Simulation summary

Compound, Symmetry, System, Theory, Remark, Result
tetragonal TaRhAl₂, #123, "(110) surface, film 16.5 angstroms in thickness", WC, -, calculated bandgap 0.00 eV
tetragonal YMn₄Al₈, #139, "Fe on the Mn site (Fe_Mn), doped with 12.5% iron", LDA, -, electronic DOS in a window of about ±0.4 eV centered on the Fermi energy 0.774 states/eV per atom; spin polarization P close to the Fermi level -8.95 %; total magnetic moment per cell 14.54 Bohr magnetons; maximum spin magnetic moment on a single atom 2.002 Bohr magnetons
trigonal FeCo₂, #164, -, r2SCAN, -, lattice constant a 3.993 Å; c lattice constant 4.890 Å
monoclinic Ag₃CdBi₈S₁₅, #8, distant pair, r2SCAN, -, lattice constant a 13.29 Å; b 12.05 Å; c lattice constant 16.49 Å; shortest Cd···Cd pair distance d_min 5.725 Å
monoclinic ScAlO₃, #11, "(010) surface, film 9.7 angstroms in thickness", r2SCAN, -, electron affinity χ 1.44 eV
Cr, Im-3m, -, optB86b-vdW, -, electronic DOS in a window of about ±0.4 eV centered on the Fermi energy 0.803 states/eV per atom
orthorhombic HfZrTa₂Sn₂, #42, -, PBEsol, -, θD from elastic constants 231.1 K
MgScGa, F-43m, "(110) surface, 9.0 Å film", r2SCAN, -, electron affinity χ 3.72 eV
monoclinic Ni₃Al₈, #12, "Au on the Ni site (Au_Ni) (next to 12 Al), 1 in every 9 substituted", OFR2, -, electronic DOS in a window of about ±0.4 eV centered on the Fermi energy 0.473 states/eV per atom
triclinic YAsS₄, #2, -, r2SCAN+D3(BJ), -, mean atomic volume 24.4 Å^3/atom
monoclinic In₅Ga₂P₃Sb₄, #8, "neutral interstitial In (Inᵢ), 42-site supercell", r2SCAN, -, largest host-atom relaxation distance 1.836 Å
Sc4Cu2ZnAl, R-3m, "(11-20) surface, 7.0 Å film", r2SCAN, -, electron work function 3.89 eV
Sn5BiSe6, C2/m, "(010) surface, 6.2 Å film", r2SCAN+SOC, doubtful, electron work function 4.22 eV
tetragonal ScCoBN, #129, "In on the Sc site (In_Sc), 1 in every 8 substituted", HSE06, -, substitution energy 4.99 eV
hexagonal W₂MoTe₆, #187, "Bi on the Mo site (Bi_Mo), 1 in every 4 substituted", r2SCAN, doubtful: it includes the strain energy of another functional's geometry, substitution energy 3.77 eV
Cs3RbOBr2, Immm, -, HSE06, -, calculated bandgap 1.75 eV
ordered chalcopyrite ZnSnP₂, -, "Mo on the Zn site (Mo_Zn), 1 in every 8 substituted", SevenNet-l3i5 (machine-learned potential), -, substitution energy 0.83 eV
tetragonal CsKRb₂Ca₄As₄, #107, -, AM05, -, me* 0.22 m_e
cubic CaMgGa₂, #225, "(110) surface, film 12.2 angstroms in thickness", PBEsol, -, E_surf 0.74 J/m²
orthorhombic Sr₂CuO₂F₂, #69, -, v2-sregTM, -, calculated bandgap 0.00 eV
trigonal CV₂, #164, "Se on the C site (Se_C), 1 in every 9 substituted", r2SCAN+SOC, -, substitution energy 3.77 eV
tetragonal CsCuF₃, #127, "(100) surface, film 9.7 angstroms in thickness", r2SCAN, doubtful, maximum spin magnetic moment on a single atom 0.770 Bohr magnetons
PdAl, -, "slab model of the (110) surface, ~10 Å thick, outermost Al replaced by Zn", r2SCAN, -, electronic DOS in a window of about ±0.2 eV centered on the Fermi energy 0.311 states/eV per atom
monoclinic ordered Ga₀.₃₇₅Al₀.₆₂₅As, #6, "neutral vacant As site (Va_As) (site 3 of 8), 32-site supercell", CAM-B3LYP, doubtful, calculated largest spacing between adjacent energy levels near the Fermi level 1.879 eV